Simulation summary

Formula; Symmetry; Case; Functional; Remark; Result
AgGaCl3Br; P1; uniaxially strained by +2% along [100]; PET-OMAD-S (machine-learned potential); -; lowest optical phonon frequency at Γ (imaginary shown as negative) 27.71 cm⁻¹
LaAgGa2Al; Imm2; -; BEEF-vdW; -; volume 21.4 A^3/atom
4H-germanium; -; -; PET-OMat-S (machine-learned potential); -; lowest optical phonon frequency at Γ (imaginary shown as negative) 47.59 cm⁻¹
Cd2SnSiAsSb3; P1; -; r2SCAN meta-GGA; -; ΔH_f -0.07 eV/atom
elpasolite Cs2NaLuBr6; -; -; N12; without LO-TO splitting; highest Γ-point phonon frequency 175 cm⁻¹
TaNi4; I4/m; -; HSE06 hybrid DFT; -; "N(E) within ~0.2 eV of E_F 0.619 states/eV per atom; G_H 79.39 GPa; Young's modulus (Voigt–Reuss–Hill average) 213.7 GPa; C11 318.8 GPa; C12 167.8 GPa; C13 201.1 GPa"
ordered In0.25Al0.75Sb; P3m1; -; PBEsol+SOC; -; lowest optical phonon frequency at Γ (imaginary shown as negative) 31.16 cm⁻¹
W3VCN; Imm2; under biaxial strain of -1.5% in the (010) plane; HSE12s; -; "N(E) within ~0.2 eV of E_F 0.251 states/eV per atom; strain-induced change in total energy 14.11 meV/atom; average in-plane stress (tensile positive) -13.52 GPa"